Computed values

[r2SCAN+rVV10 shifted to the HSE06 gap] C₁₄H₁₇NO₃S (space group P2₁): onset of direct absorption at 1 per μm = 5.24 eV, calculated onset above band gap = 0.02 eV, onset of direct absorption at 10 per μm = 5.35 eV, direct absorption at 589 nm = 0.00 per μm, efficiency of an ideal solar cell 0.5 μm thick by direct absorption = 0.0 %
[r2SCAN+rVV10 shifted to the HSE06 gap] CsAgCdBr₄ (cesium silver cadmium bromide) (space group P2₁/m): onset of direct absorption at 1 per μm = 3.88 eV, calculated onset above band gap = 0.57 eV, onset of direct absorption at 10 per μm = 4.59 eV, direct absorption at 589 nm = 0.00 per μm, efficiency of an ideal solar cell 0.5 μm thick by direct absorption = 0.2 %
[r2SCAN shifted to the HSE06 gap] Cs₃RbV₂O₇ (cesium rubidium vanadium oxide) (space group C2/m): onset of direct absorption at 1 per μm = 5.21 eV, calculated onset above band gap = 0.03 eV, onset of direct absorption at 10 per μm = 5.29 eV, direct absorption at 589 nm = 0.00 per μm, efficiency of an ideal solar cell 0.5 μm thick by direct absorption = 0.0 %
[r2SCAN+rVV10 shifted to the HSE06 gap] HoBiI6 (space group C2) (remark: 4f levels left out): onset of direct absorption at 1 per μm = 3.68 eV, calculated onset above band gap = 0.21 eV, onset of direct absorption at 10 per μm = 3.75 eV, direct absorption at 589 nm = 0.00 per μm, efficiency of an ideal solar cell 0.5 μm thick by direct absorption = 0.6 %
[r2SCAN+U shifted to the HSE06 gap] NiGaRhO₄ (nickel gallium rhodium oxide) (space group P4₁22): onset of direct absorption at 1 per μm = 3.51 eV, calculated onset above band gap = 0.47 eV, onset of direct absorption at 10 per μm = 3.98 eV, direct absorption at 589 nm = 0.00 per μm, efficiency of an ideal solar cell 0.5 μm thick by direct absorption = 1.5 %
[r2SCAN+U shifted to the HSE06 gap] RbFeC₂O₆ (space group R3̄): onset of direct absorption at 1 per μm = 3.63 eV, calculated onset above band gap = 0.10 eV, onset of direct absorption at 10 per μm = 3.75 eV, direct absorption at 589 nm = 0.00 per μm, efficiency of an ideal solar cell 0.5 μm thick by direct absorption = 0.7 %
[r2SCAN+U shifted to the HSE06 gap] BaV₂P₄O₁₄ (space group P1̄): onset of direct absorption at 1 per μm = 3.31 eV, calculated onset above band gap = 0.07 eV, onset of direct absorption at 10 per μm = 5.48 eV, direct absorption at 589 nm = 0.00 per μm, efficiency of an ideal solar cell 0.5 μm thick by direct absorption = 1.7 %
[r2SCAN shifted to the HSE06 gap + SOC] Pb₂KP₅O₁₅ (space group Pc): onset of direct absorption at 1 per μm = 5.44 eV, calculated onset above band gap = 0.14 eV, onset of direct absorption at 10 per μm = 5.64 eV, direct absorption at 589 nm = 0.00 per μm, efficiency of an ideal solar cell 0.5 μm thick by direct absorption = 0.0 %
[r2SCAN shifted to the HSE06 gap] MgRhF₅ (magnesium rhodium fluoride) (space group C2/c): onset of direct absorption at 1 per μm = 3.85 eV, calculated onset above band gap = 0.23 eV, onset of direct absorption at 10 per μm = 4.04 eV, direct absorption at 589 nm = 0.00 per μm, efficiency of an ideal solar cell 0.5 μm thick by direct absorption = 0.2 %
[r2SCAN shifted to the HSE06 gap] InAlF₆ (indium aluminum fluoride) (space group R3̄): onset of direct absorption at 1 per μm = 8.09 eV, calculated onset above band gap = 0.35 eV, onset of direct absorption at 10 per μm = 8.44 eV, direct absorption at 589 nm = 0.00 per μm, efficiency of an ideal solar cell 0.5 μm thick by direct absorption = 0.0 %
[r2SCAN shifted to the HSE06 gap] BaCu₂V₂O₈ (barium copper vanadium oxide) (space group P1̄): onset of direct absorption at 1 per μm = 3.68 eV, calculated onset above band gap = 0.04 eV, onset of direct absorption at 10 per μm = 3.69 eV, direct absorption at 589 nm = 0.00 per μm, efficiency of an ideal solar cell 0.5 μm thick by direct absorption = 0.6 %
[r2SCAN shifted to the HSE06 gap] MgZn₃O₄ (magnesium zinc oxide) (space group Cm): onset of direct absorption at 1 per μm = 3.11 eV, calculated onset above band gap = 0.03 eV, onset of direct absorption at 10 per μm = 3.85 eV, direct absorption at 589 nm = 0.00 per μm, efficiency of an ideal solar cell 0.5 μm thick by direct absorption = 3.4 %
[r2SCAN+rVV10 shifted to the HSE06 gap] CaCuCl₃ (calcium copper chloride) (space group C2/c): onset of direct absorption at 1 per μm = 4.15 eV, calculated onset above band gap = 0.11 eV, onset of direct absorption at 10 per μm = 4.98 eV, direct absorption at 589 nm = 0.00 per μm, efficiency of an ideal solar cell 0.5 μm thick by direct absorption = 0.0 %
[r2SCAN shifted to the HSE06 gap + SOC] CsLiPb₂Cl₆ (cesium lithium lead chloride) (space group P1): onset of direct absorption at 1 per μm = 2.89 eV, calculated onset above band gap = 0.08 eV, onset of direct absorption at 10 per μm = 3.49 eV, direct absorption at 589 nm = 0.00 per μm, efficiency of an ideal solar cell 0.5 μm thick by direct absorption = 5.6 %
[r2SCAN shifted to the HSE06 gap] SrGa₄S₇ (strontium gallium sulfide) (space group Pmn2₁): onset of direct absorption at 1 per μm = 3.98 eV, calculated onset above band gap = 0.21 eV, onset of direct absorption at 10 per μm = 4.35 eV, direct absorption at 589 nm = 0.00 per μm, efficiency of an ideal solar cell 0.5 μm thick by direct absorption = 0.1 %
[r2SCAN+rVV10 shifted to the HSE06 gap] CaInPuCl₆ (calcium indium plutonium chloride) (space group P3̄1c): onset of direct absorption at 1 per μm = 3.46 eV, calculated onset above band gap = 0.27 eV, onset of direct absorption at 10 per μm = 5.66 eV, direct absorption at 589 nm = 0.00 per μm, efficiency of an ideal solar cell 0.5 μm thick by direct absorption = 0.7 %
[r2SCAN shifted to the HSE06 gap] BaGaB₄O₈(OH)·H₂O (space group C2/c): onset of direct absorption at 1 per μm = 7.44 eV, calculated onset above band gap = 0.41 eV, onset of direct absorption at 10 per μm = 8.28 eV, direct absorption at 589 nm = 0.00 per μm, efficiency of an ideal solar cell 0.5 μm thick by direct absorption = 0.0 %
[r2SCAN+U+rVV10 shifted to the HSE06 gap] manganese(II) tetrafluoroborate (space group C2/m): onset of direct absorption at 1 per μm = 9.21 eV, calculated onset above band gap = 1.94 eV, onset of direct absorption at 10 per μm = 9.97 eV, direct absorption at 589 nm = 0.00 per μm, efficiency of an ideal solar cell 0.5 μm thick by direct absorption = 0.0 %
[r2SCAN+rVV10 shifted to the HSE06 gap] Rb₂KScBr₆ (rubidium potassium scandium bromide) (space group P2₁/c): onset of direct absorption at 1 per μm = 4.90 eV, calculated onset above band gap = 0.06 eV, onset of direct absorption at 10 per μm = 4.98 eV, direct absorption at 589 nm = 0.00 per μm, efficiency of an ideal solar cell 0.5 μm thick by direct absorption = 0.0 %
[r2SCAN+U shifted to the HSE06 gap] β-RbMnCl₃·2H₂O: onset of direct absorption at 1 per μm = 5.81 eV, calculated onset above band gap = 0.53 eV, onset of direct absorption at 10 per μm = 6.71 eV, direct absorption at 589 nm = 0.00 per μm, efficiency of an ideal solar cell 0.5 μm thick by direct absorption = 0.0 %
[r2SCAN shifted to the HSE06 gap] TlSn₂P₃O₁₂ (space group R3̄c): onset of direct absorption at 1 per μm = 5.58 eV, calculated onset above band gap = 0.54 eV, onset of direct absorption at 10 per μm = 6.49 eV, direct absorption at 589 nm = 0.00 per μm, efficiency of an ideal solar cell 0.5 μm thick by direct absorption = 0.0 %
[r2SCAN shifted to the HSE06 gap] ZnBeS₂ (zinc beryllium sulfide) (space group P4̄m2): onset of direct absorption at 1 per μm = 4.58 eV, calculated onset above band gap = 0.46 eV, onset of direct absorption at 10 per μm = 5.35 eV, direct absorption at 589 nm = 0.00 per μm, efficiency of an ideal solar cell 0.5 μm thick by direct absorption = 0.0 %
[r2SCAN shifted to the HSE06 gap] Rb2B2P2O9 (space group P-1): onset of direct absorption at 1 per μm = 8.37 eV, calculated onset above band gap = 0.83 eV, onset of direct absorption at 10 per μm = 9.46 eV, direct absorption at 589 nm = 0.00 per μm, efficiency of an ideal solar cell 0.5 μm thick by direct absorption = 0.0 %
[r2SCAN shifted to the HSE06 gap] Yb3AuO6 (space group P-1): onset of direct absorption at 1 per μm = 3.55 eV, calculated onset above band gap = 0.02 eV, onset of direct absorption at 10 per μm = 4.01 eV, direct absorption at 589 nm = 0.00 per μm, efficiency of an ideal solar cell 0.5 μm thick by direct absorption = 1.0 %